{"formula": "orthorhombic Rb₂VCl₃F", "sg": "Immm", "xc": "HSE", "remark": "not the ground state", "atomic volume [Å3/atom]": 25.7}